{"compound": "a-Al2O3 with F (reconstructed)", "system": "one impact of a neutral 35 eV Ar atom, normal incidence, aimed at a point 0.1 Å from the middle of the widest gap between the top atoms, trajectory passing 0.39 Å from Al 1.4 Å below the top and 1.55 Å from O 0.9 Å below the top, slab at 0 K", "method": "r²SCAN molecular dynamics", "remark": "one trajectory, not a mean; a learned potential made the glass", "maximum depth d_max of Ar below the topmost host atom (negative above it) [Å]": 0.34, "minimum projectile–Al distance along the trajectory [Å]": 1.44, "minimum projectile–F distance along the trajectory [Å]": 2.29, "minimum projectile–O distance along the trajectory [Å]": 1.91, "maximum recoil energy of any Al target atom [eV]": 13.02, "maximum recoil energy of any O target atom [eV]": 12.37}
{"compound": "rearranged amorphous Si3N4 with NH2 and NH groups", "system": "one impact of a neutral 50 eV Ar atom, 55° off-normal incidence, trajectory 1.34 Å from H 2.4 Å beneath the top and 1.36 Å from N 3.0 Å beneath the top, 0 K substrate", "method": "PBEsol molecular dynamics", "remark": "not checked against measurements; one trajectory, not a mean; a learned potential made the glass", "maximum depth d_max of Ar below the topmost host atom (negative above it) [Å]": 2.01, "maximum recoil energy of any slab atom [eV]": 7.18}
{"compound": "uncovered MgO(100) substrate", "system": "one impact of a neutral 25 eV Ar atom, incident along the normal, aimed at a point 0.1 Å from the highest Mg atom, on a line that passes 0.10 Å from Mg at the top and 0.09 Å from O 2.1 Å below the top, slab at 0 K", "method": "r²SCAN molecular dynamics", "remark": "one trajectory, not a mean", "maximum depth d_max of Ar below the topmost host atom (negative above it) [Å]": -0.96, "minimum projectile–Mg distance along the trajectory [Å]": 1.51, "minimum projectile–O distance along the trajectory [Å]": 2.32}
{"compound": "bare TiN(100)", "system": "one impact of a neutral 35 eV Ar atom, incident along the normal, aimed at a point 0.1 Å from the middle of the widest gap between the top atoms, on a line that passes 1.40 Å from N at the top and 1.58 Å from N at the top, slab at 0 K", "method": "r²SCAN molecular dynamics", "remark": "one trajectory, not a mean", "maximum depth d_max of Ar below the topmost host atom (negative above it) [Å]": 0.24, "minimum projectile–N distance along the trajectory [Å]": 1.84, "minimum projectile–Ti distance along the trajectory [Å]": 1.73, "maximum recoil energy of any Ti target atom [eV]": 5.98, "maximum recoil energy of any N target atom [eV]": 3.74}
{"compound": "graphite(0001)", "system": "one impact of a neutral 80 eV Ar atom, incident along the normal, aimed at a point 0.1 Å from the middle of the widest gap between the top atoms, on a line that passes 1.32 Å from C at the top and 1.36 Å from C at the top, slab at 0 K", "method": "r²SCAN molecular dynamics", "remark": "one trajectory, not a mean", "maximum depth d_max of Ar below the topmost host atom (negative above it) [Å]": 2.50, "minimum projectile–C distance along the trajectory [Å]": 1.59, "maximum recoil energy of any C target atom [eV]": 6.55}